{"formula": "gaseous WO2I", "case": "name: iododioxotungsten", "xc": "PBE0-D3(BJ)//ωB97X-D3(BJ)", "remark": "not checked against measurements", "vertical ionization energy [eV]": 9.58, "adiabatic ionization energy [eV]": 9.07, "EA (adiabatic) [eV]": 2.48}
{"formula": "gaseous SiMe3(SH)", "case": "name: trimethyl(sulfanyl)silane", "xc": "PBE0-D3(BJ)//ωB97X-D3(BJ)", "remark": "not checked against measurements", "vertical ionization energy [eV]": 9.09, "adiabatic ionization energy [eV]": 8.85}
{"formula": "gaseous InH3(OH2)", "case": "name: aquatrihydridoindium", "xc": "CCSD(T)//ωB97X-D3(BJ)", "remark": "not checked against measurements", "vertical ionization energy [eV]": 9.96, "adiabatic ionisation energy (cation relaxes to weakly associated fragments) [eV]": 8.83, "adiabatic electron affinity EA_ad (anion fragments into a weakly bound complex) [eV]": 0.51, "anion VDE (anion is a weakly bound complex of fragments) [eV]": 1.64}
{"formula": "gaseous Mg(OH)(OiPr)", "case": "name: hydroxo(isopropoxo)magnesium", "xc": "CCSD(T)//ωB97X-D3(BJ)", "remark": "not checked against measurements", "vertical ionization energy [eV]": 9.57, "adiabatic ionization energy [eV]": 9.08, "EA (adiabatic) [eV]": 0.35, "anion VDE [eV]": 1.17}